Simulation summary

Crystal; Symmetry; System; Method; Remark; Result
Al5Cr6Mn; Cmmm; -; SCAN+rVV10; doubtful: the run may have ended in a false, metastable or unconverged electronic or spin state; "density of electronic states g(E) within roughly 0.4 eV on either side of the Fermi level 0.387 states/eV per atom; spin polarization P close to the Fermi level 2.20 %; maximum local spin moment 2.839 Bohr magnetons"
BaIn9Ir2; P6/mmm; -; DFT (PBEsol); -; density of electronic states g(E) within roughly 0.4 eV on either side of the Fermi level 0.267 states/eV per atom
Mo3S6Te2Ti; P3m1; -0.8% biaxial strain parallel to (0001); BEEF-vdW; -; "density of electronic states g(E) within roughly 0.4 eV on either side of the Fermi level 0.303 states/eV per atom; E_strain 1.819 meV/atom; avg. in-plane stress (+ = tension) -1.607 GPa"
Ag6CdMg5; Immm; -; MS0; -; density of electronic states g(E) within roughly 0.4 eV on either side of the Fermi level 0.263 states/eV per atom
CoFe5Ni6; Immm; -; DFT (PBEsol); -; "density of electronic states g(E) within roughly 0.4 eV on either side of the Fermi level 0.816 states/eV per atom; spin polarization P close to the Fermi level -34.79 %; maximum local spin moment 2.660 Bohr magnetons"
Ag3CuZn; Cm; fixed ZnAuAg3 cell; HSEsol; -; density of electronic states g(E) within roughly 0.4 eV on either side of the Fermi level 0.237 states/eV per atom
Mn2Ir3Ge; P63/mmc; -; r2SCAN meta-GGA; not the ground state; "density of electronic states g(E) within roughly 0.4 eV on either side of the Fermi level 0.631 states/eV per atom; spin polarization P close to the Fermi level 3.71 %; modulus of rigidity (Hill average) 63.21 GPa; Young's modulus (Voigt–Reuss–Hill average) 171.8 GPa; c11 326.5 GPa; c12 153.0 GPa"
IrSbTe; P21/c; -; revTPSS; -; density of electronic states g(E) within roughly 0.4 eV on either side of the Fermi level 0.078 states/eV per atom
VNiAs; Pnma; -; HSE06 hybrid DFT; -; density of electronic states g(E) within roughly 0.4 eV on either side of the Fermi level 0.298 states/eV per atom
MnZn12; Im-3; -; BLYP; -; "density of electronic states g(E) within roughly 0.4 eV on either side of the Fermi level 0.407 states/eV per atom; spin polarization P close to the Fermi level -10.72 %; maximum local spin moment 2.715 Bohr magnetons"
CrNbTaTiW4; R-3m; R-3m-ordered, unlike-pair fraction 100%; r2SCAN+rVV10; -; "density of electronic states g(E) within roughly 0.4 eV on either side of the Fermi level 0.829 states/eV per atom; relative energy E_rel (reference: R3m ordering) -0.302 meV/atom"
Ti2AsPSe8; C2/m; -; rev-vdW-DF2; -; density of electronic states g(E) within roughly 0.4 eV on either side of the Fermi level 0.426 states/eV per atom
Hf2N4NbV; P-1; P-1-ordered, unlike-pair fraction 80%; r2SCAN meta-GGA; -; "density of electronic states g(E) within roughly 0.4 eV on either side of the Fermi level 0.218 states/eV per atom; relative energy E_rel (reference: Cm ordering) -5.018 meV/atom"
Fe13Ge3; Pm-3m; -; DFT-LDA; -; "density of electronic states g(E) within roughly 0.4 eV on either side of the Fermi level 1.021 states/eV per atom; spin polarization P close to the Fermi level -11.92 %; maximum local spin moment 2.396 Bohr magnetons"
WCoGe; Pnma; on the lattice of VCoGe; DFT (PBEsol); -; density of electronic states g(E) within roughly 0.4 eV on either side of the Fermi level 0.715 states/eV per atom
Hg3In2Mg3TlY3; Imm2; +1.5% shear, axes [010] and [001]; DFT (PBEsol); -; "density of electronic states g(E) within roughly 0.4 eV on either side of the Fermi level 0.328 states/eV per atom; E_strain 0.413 meV/atom; tangential stress 0.395 GPa"
Au3Mn2Ni; Cmmm; fixed Mn2PdAu3 cell; DFT (PBEsol); -; "density of electronic states g(E) within roughly 0.4 eV on either side of the Fermi level 0.590 states/eV per atom; maximum local spin moment 3.869 Bohr magnetons"
Ti4CoNiAl5; Pm; -2% biaxial strain in the (010) plane; DFT-LDA; -; density of electronic states g(E) within roughly 0.4 eV on either side of the Fermi level 0.609 states/eV per atom
HfNi3P4PdTi2; Pm; -1% biaxial strain parallel to (001); AM05; -; density of electronic states g(E) within roughly 0.4 eV on either side of the Fermi level 0.377 states/eV per atom
MoNb2O10W; P-4m2; -; SCAN; -; density of electronic states g(E) within roughly 0.4 eV on either side of the Fermi level 0.296 states/eV per atom
Fe3Ta2Zr; P4/mmm; collinear AFM, moments changing sign from one (100) plane to the next; HSE06 hybrid DFT; -; "density of electronic states g(E) within roughly 0.4 eV on either side of the Fermi level 0.561 states/eV per atom; maximum local spin moment 3.168 Bohr magnetons; ΔE relative to the FM-initialized calculation 41.96 meV per Fe atom"
Ru2VO6; Cmmm; -; HSEsol; -; density of electronic states g(E) within roughly 0.4 eV on either side of the Fermi level 0.232 states/eV per atom
CuTe8V4; F-43m; -; mBEEF; -; "density of electronic states g(E) within roughly 0.4 eV on either side of the Fermi level 0.464 states/eV per atom; spin polarization P close to the Fermi level 31.20 %; maximum local spin moment 1.965 Bohr magnetons"
Ca3Cl2Cu2O4; I4/mmm; -1% biaxial strain parallel to (100); LAK; -; density of electronic states g(E) within roughly 0.4 eV on either side of the Fermi level 0.142 states/eV per atom